Simulation summary

Crystal  Space group  System  Theory  Remark  Result
monoclinic YCoNi3Sn6  Cm, monoclinic  -  MACE-MPA-0 (machine-learned potential)  -  transverse acoustic velocity vT in polycrystalline form 2.131 km s⁻¹; elastic Debye temperature θD 263.6 K
orthorhombic InSbTe3  Pnma, orthorhombic  2D slab, 1 layer  BEEF-vdW  -  calculated smallest direct gap 0.933 eV
K2SCl6  Fm-3m  -  PBEsol+D3(BJ)  -  atomic volume 23.3 Å^3/atom
Mg2Cd2S3Se  Amm2  -  DFT-PBEsol  -  static relative permittivity 8.2
tetragonal TiIr2In  P4/mmm, tetragonal  -  DFT-HSE06  doubtful: it includes the strain energy of another functional's geometry  formation energy per atom -0.74 eV per atom
monoclinic SrCuMnTe3(010) slab  P21/m, monoclinic  6.2 Å film  DFT-r2SCAN  -  γ_surf 0.43 J/m^2
Ni4ZnO8  R-3m  Cu substituting for Ni (site 1 of 2), 1 in 8  DFT-PBEsol  not the ground state; doubtful  electronic DOS in a window of about ±0.4 eV centered on the Fermi energy 0.519 states/eV per atom; spin polarisation near the Fermi level 15.17 %; net magnetic moment of the simulation cell (spin only) 0.588 μ_B; max. atomic spin moment ms 1.357 μ_B
monoclinic HfTiGaSi2  Cm, monoclinic  -  DFT-r2SCAN  -  atomic volume 15.9 Å^3/atom
SnGe3Si2N8  R-3m  neutral Sn vacancy, 56-atom cell  HLE17  -  net magnetic moment of the simulation cell (spin only) 4.012 μ_B; max. atomic spin moment ms 0.460 μ_B
monoclinic Nb2CoSi2(010) slab  C2/m, monoclinic  3.7 Å film  DFT-r2SCAN  -  electronic DOS in a window of about ±0.2 eV centered on the Fermi energy 0.817 states/eV per atom
hexagonal Ti6MnP2(10-10) slab  P-62m, hexagonal  11.7 Å film  DFT-r2SCAN  doubtful  electronic DOS in a window of about ±0.2 eV centered on the Fermi energy 0.752 states/eV per atom; spin polarisation near the Fermi level 4.24 %; max. atomic spin moment ms 0.870 μ_B
monoclinic ordered GaP0.25As0.625Sb0.125  Pm, monoclinic  -  sX-LDA  -  calculated largest energy gap near the Fermi level 0.530 eV; calculated energy gap between occupied and unoccupied states 0.530 eV